formula, case, theory, highest occupied molecular orbital (HOMO) energy with respect to the vacuum on the atom's side of the sheet [eV], LUMO energy relative to the vacuum level on the atom's side [eV]
"single Mo atom on a free-standing 1H-MoS2 sheet one layer thick, with one S vacancy on its upper face, stretched 6% biaxially", "at the site where it settles coming from above, 80 atoms per repeat unit of the sheet", r2SCAN+rVV10, -5.61, -5.32
one Ni atom on free-standing pristine monolayer GaS, "where it lands, in a periodic sheet of 64 atoms", HSE06+rVV10 on r2SCAN+rVV10 geometries, -6.51, -3.67
single Li atom on unsupported 1H-phase MoS2 monolayer with a pore left by removing one Mo and its full shell of six S, "landing site, 74 atoms in the sheet supercell", r2SCAN+rVV10, -5.75, -5.37